DFT results

Crystal; Space group; System; Method; Remark; Threshold displacement energy for Frenkel pair formation (not necessarily involving the struck atom) [eV]
GaN; P63mc; recoiling N atom, wurtzite structure, bonded to 4 Ga, 192-atom cell at 0 K, kicked along [0.19 0.81 -1 0.17], 14° from pointing at a bonded neighbour, on a line that passes 0.5 Å from the Ga atom 1.9 Å ahead; r2SCAN molecular dynamics; "not checked against measurements; an atom ends near the limit at which its site counts as vacant"; 19.7